Calculated properties

amorphous indium gallium zinc oxide with an atomic ratio of In:Ga:Zn = 2:3:1, Ga atom (with a share of the trapped electrons; neighbours O at 1.87, 1.91 and 1.94 Å; nearest metal Ga at 2.39 Å; 4.64 Å from the defect) at interstitial H (charge -1; as a hydroxyl; nearest metals Ga at 2.3 Å, Zn at 2.5 Å, In at 2.6 Å, Ga at 3.1 Å and In at 3.1 Å) / r²SCAN (remark: not checked against measurements; a learned potential made the glass; metals trap two of the electrons, and in HSE06 such forms are almost never as stable as charge +1; includes a lasting rearrangement of the glass; without the cell's charged background, about 0.2 eV higher per unit of positive charge; with the core hole its sign may differ) / initial-state ΔBE(Ga 1s) vs. the Ga mean in the defect-free film 0.12 eV / initial-state ΔBE(Ga 1s) vs. the same atom without the defect -0.41 eV
N diffusion along the coincidence interface of Cu(111) with Al-terminated α-Al2O3(0001), matched at 13:4 surface cells, rotated by 13.9°, Al2O3 strained by -4.2% and -4.2% / GGA-PBEsol (remark: the same calculation in r2SCAN missed its lab check; an idealized interface; the cell's two interfaces act on each other across the thin layer) / relative energy of substitutional N, referenced to the most stable N state there 0.04 eV / ΔE(N_i) relative to the most stable N state there 0.00 eV
Cl₂ on C-type (bixbyite) Y₂O₃(111) after fluorination to 3.1 bridging F per square nanometre, coverage 0.52 per nm², reacted: split into Cl (on Y) and Cl (on O), 1 Cl-Cl bond opened / RPBE-D3//r2SCAN+rVV10 (remark: not checked against measurements; other products may be lower) / adsorption energy of the reacted state relative to the gas-phase molecule (negative if exothermic) -1.65 eV
interstitial Ni in amorphous Nb₂O₅, charge state q = +2, electron chemical potential at midgap, average over the cells' most stable sites / PBEsol on r2SCAN geometries (remark: not checked against measurements; a learned potential made the glass) / incorporation energy with respect to bulk Ni -0.37 eV / solution energy (atomic Ni reference) -5.83 eV
HCl-adsorbed a-InGaZnO₄ (7.7 HCl/nm², initially bare surface), in-plane supercell area: 1.16 nm2 / r2SCAN+rVV10 (remark: a rebuilt layer, which a real surface needn't reach; from a provisional projection; one patch of a glass that a learned potential made) / ⟨ICOHP⟩ of intact In–O back bonds, before modification, surface In sites taking up 1 added Cl -3.87 eV
perfect crystal of fluorite NiSi2, 0 K tension perpendicular to (111), fixed in-plane lattice, zero shear, smallest oriented cell, no slip possible / r²SCAN / average transverse stress at the maximum normal stress, tensile positive 11.6 GPa
GaN, P–Be complex (P_N–Be_Ga), most stable geometry for each charge state / r²SCAN (remark: not checked against measurements) / relaxation volume in charge state -1 with the Fermi level at the valence band maximum 6.9 Å^3 / relaxation volume at charge -1, Fermi level at the bottom of the conduction band 1.2 Å^3 / strain derivative of the defect formation energy, dE_f/dε, for biaxial tension in the (001) plane, q = -1, E_F at the VBM -100 meV/% / strain sensitivity of the defect formation energy under [100] uniaxial tensile stress, signed minimum over orientations (q = -1, Fermi level at VBM) -44 meV/% / max ∂E_form/∂ε for [100] uniaxial stress, tension positive, maximum taken over orientations, charge state q = -1, ε_F = VBM -14 meV/%
CdI2-type HfS₂, W interstitial (Wᵢ) / HSE (remark: a lower state may be missing; spin-orbit coupling matters here, and is left out; a less sure level; may be too deep; less sure for a partly filled d or f shell; a charge may not be stable; this method missed its lab check) / (2+/+) charge transition level below the CBM 0.17 eV / (+/0) charge transition level above the VBM 1.85 eV / (+/0) charge transition level below the CBM 0.02 eV